[r2SCAN+rVV10] Ag₂Rb₃Cl₅ (Immm): energy of formation = -1.64 eV/atom
[r2SCAN] Sn₃InMg₄Ba₂ (P-4m2): energy of formation = -0.55 eV/atom
[r2SCAN] PdHgLiF₆ (P4₂nm): energy of formation = -1.86 eV/atom
[r2SCAN] In₂CuBa₆N (C2/m): energy of formation = -0.37 eV/atom
[r2SCAN+rVV10] C10H11ClCuN4O (P-1): energy of formation = -0.08 eV/atom
[r2SCAN] ReN₂ (P2₁/c): energy of formation = 0.03 eV/atom
[r2SCAN] Na2CuU2S6 (C2/c): energy of formation = -1.46 eV/atom
[r2SCAN+rVV10] β-MoHg₂O₄: energy of formation = -1.38 eV/atom
[r2SCAN+rVV10] C₈H₆Br₄ (P2₁/c): energy of formation = -0.01 eV/atom
[r2SCAN] ZnCu₄La₂Ge₃ (P-4m2): energy of formation = -0.53 eV/atom
[r2SCAN+rVV10] MnFeTe4 (P2/m): energy of formation = -0.21 eV/atom
[r2SCAN] LaPt2GaSi (P4/nmm): energy of formation = -1.15 eV/atom
[r2SCAN+rVV10] Ce₃LaK₄S₈ (R-3m): energy of formation = -2.16 eV/atom
[r2SCAN] Pd4Pt4Au (I4/mmm): energy of formation = 0.00 eV/atom
[r2SCAN] perovskite-type Rh₃PrB: energy of formation = -0.71 eV/atom
[r2SCAN] NpFrF₆ (R-3): energy of formation = -3.54 eV/atom